Calculated properties

CaCuO2 in Cmmm, no. 65, uniaxial strain ε = +1% along [001] by SevenNet-l3i5 (machine-learned potential) → elastic strain energy 0.637 meV/atom, σ (uniaxial, tension positive) 1.676 GPa
ordered W0.5Mo0.5S0.5SeTe0.5 in P3m1, no. 156, +2% biaxial strain parallel to (0001) by rev-vdW-DF2 → elastic strain energy 10.44 meV/atom, mean in-plane stress (negative in compression) 3.864 GPa
Mo4WAl in C2/m, no. 12, (001) biaxial strain, ε∥ = +2%, ε⊥ = 0 by SevenNet-l3i5 (machine-learned potential) → elastic strain energy 19.06 meV/atom, mean in-plane stress (negative in compression) 9.146 GPa
SrMg2Ag4 in I4/mmm, no. 139, uniaxial strain ε = +3% along [110] by r²SCAN → elastic strain energy 4.109 meV/atom, σ (uniaxial, tension positive) 2.034 GPa
Ti2PtNiSi2 in R3m, no. 160, uniaxial strain ε = -1.2% along [11-20] by BLYP → elastic strain energy 1.398 meV/atom, σ (uniaxial, tension positive) -2.139 GPa
Zr3PdNiCuAl3 in P-6, no. 174, +0.75% biaxial strain parallel to (11-20) by EAM (force field) → elastic strain energy 0.460 meV/atom, mean in-plane stress (negative in compression) 0.562 GPa
Sc3S in Cmcm, no. 63, ε = +3% along [010], all other strain components zero by MACE-MPA-0 (machine-learned potential) → elastic strain energy 4.848 meV/atom, σ (uniaxial, tension positive) 2.562 GPa
CoNiAgCu in Pmm2, no. 25, uniaxial strain ε = +1% along [001] by MACE-MPA-0 (machine-learned potential) → elastic strain energy 0.572 meV/atom, σ (uniaxial, tension positive) 1.367 GPa
Ti7Mo6 in R-3m, no. 166, +1.5% biaxial strain parallel to (0001) by EAM (force field) → elastic strain energy 5.120 meV/atom, mean in-plane stress (negative in compression) 2.985 GPa
Nb5Se4 in I4/m, +1.5% uniaxial strain along [100], other dimensions held by PET-OMAD-S (machine-learned potential) → elastic strain energy 2.162 meV/atom, σ (uniaxial, tension positive) 2.488 GPa
monoclinic ZnWO4, (010) biaxial strain, ε∥ = +2%, ε⊥ = 0 by PET-MAD-S 1.6+D3(BJ) (machine-learned potential) → elastic strain energy 9.772 meV/atom, mean in-plane stress (negative in compression) 6.883 GPa
Ti2Te3 in R-3, no. 148, +1.5% biaxial strain parallel to (10-10) by PET-OMat-S (machine-learned potential) → elastic strain energy 3.175 meV/atom, mean in-plane stress (negative in compression) 1.341 GPa
Ag12In3Bi in Im-3m, no. 229, uniaxial strain ε = -2.4% along [001] by r²SCAN → elastic strain energy 0.589 meV/atom, σ (uniaxial, tension positive) -0.203 GPa
ordered InP0.6Sb0.4 in Imm2, no. 44, +1.5% biaxial strain parallel to (001) by GGA-PBEsol → elastic strain energy 2.837 meV/atom, mean in-plane stress (negative in compression) 1.043 GPa
SrAg2SeTe in P3m1, -1.5% biaxial strain in the (10-10) plane by GGA-PBEsol → elastic strain energy 2.739 meV/atom, mean in-plane stress (negative in compression) -1.126 GPa
VCrPt6 in P4/mmm, no. 123, -1.5% biaxial strain parallel to (001) by MACE-MPA-0 (machine-learned potential) → elastic strain energy 7.898 meV/atom, mean in-plane stress (negative in compression) -5.792 GPa
C15 NbCo2, uniaxial strain ε = +3% along [001] by PET-OMat-S (machine-learned potential) → elastic strain energy 7.853 meV/atom, σ (uniaxial, tension positive) 6.431 GPa
Al2Te3 in I41md, no. 109, uniaxial strain ε = +1.2% along [110] by CHGNet 0.3.0+D3(BJ) (machine-learned potential) → elastic strain energy 0.018 meV/atom, σ (uniaxial, tension positive) 0.052 GPa
B19 WIr, [001], [100] shear strain component = +2.25% by CHGNet 0.3.0 (machine-learned potential) → elastic strain energy 0.895 meV/atom, shearing stress 0.773 GPa
Cd2Hg4S3Se3 in Cm, no. 8, (100) biaxial strain, ε∥ = -2.4%, ε⊥ = 0 by WC → elastic strain energy 12.53 meV/atom, mean in-plane stress (negative in compression) -3.237 GPa
Cd7STe6 in R3m, no. 160, +0.5% biaxial strain parallel to (0001) by GGA-PBEsol → elastic strain energy 0.257 meV/atom, mean in-plane stress (negative in compression) 0.364 GPa
RhAu8 in I4/mmm, no. 139, ε = +3% along [001], all other strain components zero by PET-OMat-S (machine-learned potential) → elastic strain energy 7.045 meV/atom, σ (uniaxial, tension positive) 4.186 GPa
Sn3Ge12Pb in P3m1, no. 156, uniaxial strain ε = -1% along [11-20] by PET-OMat-S (machine-learned potential) → elastic strain energy 0.711 meV/atom, σ (uniaxial, tension positive) -0.787 GPa
Li2Si3O7 in Pbcm, no. 57, uniaxial strain ε = -0.8% along [100] by r²SCAN → elastic strain energy 0.214 meV/atom, σ (uniaxial, tension positive) -0.717 GPa
Cu3N in Pm-3m, no. 221, [001], [110] shear strain component = +3.6% by GAM → elastic strain energy 0.812 meV/atom, shearing stress 0.480 GPa
Ta5Mn3 in P4/mmm, no. 123, uniaxial strain ε = +0.75% along [001] by MACE-MPA-0 (machine-learned potential) → elastic strain energy 0.760 meV/atom, σ (uniaxial, tension positive) 2.095 GPa
wurtzite AlAs in P63mc, no. 186, uniaxial strain ε = +1% along [0001] by GFN1-xTB (tight binding) → elastic strain energy 0.776 meV/atom, σ (uniaxial, tension positive) 1.146 GPa
GaAl4N2P3 in I-4m2, no. 119, uniaxial strain ε = -0.5% along [001] by PET-OMAD-S (machine-learned potential) → elastic strain energy 0.076 meV/atom, σ (uniaxial, tension positive) -0.312 GPa
CoNi5Cu4 in P4/mmm, no. 123, uniaxial strain ε = -2.4% along [100] by EAM (force field) → elastic strain energy 4.685 meV/atom, σ (uniaxial, tension positive) -5.763 GPa
SnHg3Se4 in I-42m, no. 121, uniaxial strain ε = -1% along [100] by GGA-PBEsol → elastic strain energy 0.118 meV/atom, σ (uniaxial, tension positive) -0.113 GPa
LiMgFeO3 in Imm2, no. 44, uniaxial strain ε = +0.75% along [001] by PET-OMat-S (machine-learned potential) → elastic strain energy 0.367 meV/atom, σ (uniaxial, tension positive) 1.664 GPa
NpIr2Si2 in P4/nmm, no. 129, uniaxial strain ε = +2.25% along [001] by PET-OMat-S (machine-learned potential) (remark: not the ground state) → elastic strain energy 4.656 meV/atom, σ (uniaxial, tension positive) 3.815 GPa